DFT results

crystal, symmetry, case, functional, result
LiFeSe2, "I-42d, no. 122", transition: Néel, r2SCAN linear response, Weiss temperature from linear-response exchange parameters -1195 K; linear-response magnon bandwidth W 162 meV; spin-wave velocity (linear response) 66.0 km/s
MgNi2F6, "P42/mnm, no. 136", -, DFT (r2SCAN), total magnetic moment per atom 0.00 μB per atom
LiCuS, "Pnma, no. 62", -, r2SCANh, theoretical E_g^dir 2.13 eV; density 4.16 g/cm3
Nb4Ir4Be3Ga4, "P-43m, no. 215", -, DFT (r2SCAN), total magnetic moment per atom 0.00 μB per atom
LuFe4Ge2, "Pnnm, no. 58", nonmagnetic calculation, DFT (r2SCAN), ΔE_f 0.08 eV atom⁻¹
NbReO5Cl2, "P1, no. 1", -, r2SCAN+rVV10, density 3.92 g/cm3; decomposition energy ΔE_d (compound minus competing phases) 51 meV/atom; cohesive energy 5.41 eV atom⁻¹
LiMnCl4, "Fdd2, no. 43", -, r2SCAN+U, current spin polarization along the optimal direction 0.0 %; largest altermagnetic band splitting 0.00 eV; avg. altermagnetic splitting ΔE_avg 0.000 eV; energy of the lowest non-altermagnetic order relative to the lowest altermagnetic order -17.5 meV per magnetic atom
GdTeCl, "Pmmn, no. 59", -, r2SCAN+rVV10, density 5.26 g/cm3; decomposition energy ΔE_d (compound minus competing phases) 61 meV/atom; cohesive energy 4.75 eV atom⁻¹